DFT results

[B2GP-PLYP-D3(BJ)//ωB97X-D3(BJ)] the gas-phase ion-pair formation e⁻ + GaBr3(CO) → GaBr2(CO)⁺ + Br⁻ + e⁻ (remark: not checked against measurements): thermochemical threshold energy at 0 K = 7.64 eV
[PBE0-D3(BJ)//ωB97X-D3(BJ)] GeF(OH)₂⁺ formation from gas-phase GeF₂(OH)₂ (e⁻ + GeF₂(OH)₂ → GeF(OH)₂⁺ + F + 2e⁻) (remark: not checked against measurements): thermochemical threshold energy at 0 K = 13.67 eV
[r2SCAN-D4//ωB97X-D3(BJ)] the gas-phase dissociative electron attachment e⁻ + AsO2F → AsOF⁻ + O (remark: not checked against measurements): thermochemical threshold energy at 0 K = 1.41 eV
[ωB97M-V//ωB97X-D3(BJ)] gas-phase dissociative ionization e⁻ + SnCl3(StBu) → SnCl2(StBu) + Cl⁺ + 2 e⁻ (remark: not checked against measurements): thermochemical threshold energy at 0 K = 16.61 eV
[r2SCAN-D4//ωB97X-D3(BJ)] gas-phase dissociative ionization e⁻ + GaMe(NH2) → Ga(NH2)⁺ + CH3 + 2 e⁻ (remark: not checked against measurements): thermochemical threshold energy at 0 K = 9.63 eV
[CCSD(T)//ωB97X-D3(BJ)] gas-phase ion-pair formation e⁻ + GaH3(SMe2) → GaH3⁻ + Me2S⁺ + e⁻ (remark: not checked against measurements): thermochemical threshold energy at 0 K = 9.09 eV
[B2GP-PLYP-D3(BJ)//ωB97X-D3(BJ)] gas-phase ion-pair formation e⁻ + GaMe(NHMe) → GaMe⁺ + NHMe⁻ + e⁻ (remark: not checked against measurements): thermochemical threshold energy at 0 K = 9.26 eV
[ωB97M-V//ωB97X-D3(BJ)] the gas-phase dissociative ionization e⁻ + HfCl4(CO) → HfCl4 + CO⁺ + 2 e⁻ (remark: not checked against measurements): thermochemical threshold energy at 0 K = 14.44 eV
[r2SCAN-D4//ωB97X-D3(BJ)] gas-phase DEA reaction SiHI₂ + e⁻ → SiHI⁻ + I (remark: not checked against measurements): thermochemical threshold energy at 0 K = 0.54 eV
[PBE0-D3(BJ)//ωB97X-D3(BJ)] the gas-phase dissociative electron attachment e⁻ + Al(nPr)Cl2 → AlCl2 + nPr⁻ (remark: not checked against measurements): thermochemical threshold energy at 0 K = 3.40 eV
[r2SCAN-D4//ωB97X-D3(BJ)] gas-phase ion-pair dissociation e⁻ + SbHCl → SbH⁺ + Cl⁻ + e⁻ (remark: not checked against measurements): thermochemical threshold energy at 0 K = 8.45 eV
[PBE0-D3(BJ)//ωB97X-D3(BJ)] gas-phase ion-pair formation e⁻ + ZrCl4(py) → ZrCl3(py)⁺ + Cl⁻ + e⁻, py: pyridine (remark: not checked against measurements): thermochemical threshold energy at 0 K = 6.76 eV